First-principles data

| formula | symmetry | method | result |
|---|---|---|---|
| tetragonal In₂SnBi | No. 123 | r2SCAN+rVV10 | minimum In–Bi interatomic distance 3.32 angstrom; minimum In–Sn interatomic distance 3.32 angstrom |
| tetragonal Sc₂MgAl | No. 123 | r2SCAN meta-GGA | minimum Sc–Al interatomic distance 2.96 angstrom; minimum Sc–Mg interatomic distance 3.07 angstrom |
| monoclinic ordered CaHf₀.₅Zr₀.₅P₂ | No. 10 | r2SCAN meta-GGA | minimum Hf–P interatomic distance 2.65 angstrom; minimum Zr–P interatomic distance 2.67 angstrom; minimum Ca–P interatomic distance 2.87 angstrom |
| monoclinic Rb₂AgU₃Se₈ | No. 8 | r2SCAN+rVV10 | minimum Ag–Se interatomic distance 2.67 angstrom; minimum U–Se interatomic distance 2.78 angstrom; minimum Rb–Se interatomic distance 3.37 angstrom |
| monoclinic PbNp₂Br₈ | No. 12 | r2SCAN+rVV10 | minimum Np–Br interatomic distance 2.91 angstrom; minimum Pb–Br interatomic distance 2.98 angstrom |
| CsCo2MnBr8 | R-3 | r2SCAN+U+rVV10 | minimum Co–Br interatomic distance 2.36 angstrom; minimum Mn–Br interatomic distance 2.63 angstrom; minimum Cs–Br interatomic distance 3.80 angstrom |
| monoclinic TlRe₃Br₁₀ | No. 12 | r2SCAN+rVV10 | first-neighbor distance r(Re–Re) 2.42 angstrom; minimum Re–Br interatomic distance 2.43 angstrom; minimum Tl–Br interatomic distance 3.12 angstrom |
| NaTl3V2Cl9 | C2/m | r2SCAN+U+rVV10 | minimum V–Cl interatomic distance 2.37 angstrom; minimum Na–Cl interatomic distance 2.62 angstrom; minimum Tl–Cl interatomic distance 3.42 angstrom |
| orthorhombic Li₂SrPH | No. 63 | r2SCAN meta-GGA | minimum Li–H interatomic distance 1.92 angstrom; minimum Li–P interatomic distance 2.51 angstrom; minimum Sr–H interatomic distance 2.82 angstrom |
| monoclinic KBaNbSe₄ | No. 11 | r2SCAN+rVV10 | minimum Nb–Se interatomic distance 2.39 angstrom; minimum Ba–Se interatomic distance 3.28 angstrom; minimum K–Se interatomic distance 3.33 angstrom |
| BaSrO2 | R-3m | r2SCAN meta-GGA | minimum Sr–O interatomic distance 2.62 angstrom; minimum Ba–O interatomic distance 2.73 angstrom |
| HfPdIn2 | P4/mmm | r2SCAN meta-GGA | minimum Pd–In interatomic distance 2.82 angstrom; minimum Hf–In interatomic distance 3.09 angstrom |